r2SCAN run on InGaZnO4 in a low-density amorphous state at 5.24 g/cm³, Ga atom (bonded to 5 O at 1.84 to 2.08 Å), quenched structure 4, no defects (remark: such values missed their lab check; a learned potential made the glass) finished: quadrupole coupling C_Q of ⁷¹Ga = 11.1 MHz, field-gradient asymmetry η = 0.69